## Rb2MgGeO4 (I-4)
r2SCAN+D3(BJ)-ATM results
ΔH_f: -2.22 eV per atom

## Pd2Ag3 (C2/m)
r2SCAN+D3(BJ)+SOC results
remark: doubtful: it includes the strain energy of another functional's geometry
ΔH_f: -0.08 eV per atom